BNbO4 [F-43m], (110) surface, 5.4 Å film; HSE06; ionization potential (IP): 6.09 eV
ordered PtSe1.4Te0.6 [No. 8], atomically thin sheet, 2 monolayers; r2SCAN (remark: doubtful); ionization potential (IP): 5.24 eV
(11-20) KHBr2 surface [No. 194], d_slab = 12.8 Å; r2SCAN+rVV10; ionization potential (IP): 6.53 eV
KIrS2, film, in (11-20) orientation,, about 11 Å thick, orientation given in the ordered crystal's axes, with cesium in place of the outermost potassium; PBEsol; ionization potential (IP): 2.73 eV
Pb4O2SBr2 [No. 12], atomically thin sheet, 1-layer-thick film; vdW-DF-cx; ionization potential (IP): 5.46 eV
(100) AcOBr surface [No. 129], d_slab = 4.3 Å; PBEsol; ionization potential (IP): 6.55 eV
(010) Ba2SiO2S2 surface [No. 11], d_slab = 12.1 Å; r2SCAN; ionization potential (IP): 5.59 eV
(100) Sr2HfS4 surface [No. 55], d_slab = 10.9 Å; PBEsol; ionization potential (IP): 5.06 eV
ordered ReS0.5Se0.5Te, atomically thin sheet; MVS; ionization potential (IP): 5.55 eV
Ba2SeTe [Pmmn], (010) surface, 6.8 Å film; LDA; ionization potential (IP): 4.17 eV
(100) MgC2 surface [No. 136], d_slab = 11.8 Å; LDA; ionization potential (IP): 6.26 eV
(10-10) Al3PAs2 surface [No. 186], d_slab = 6.9 Å; vdW-DF-cx; ionization potential (IP): 5.52 eV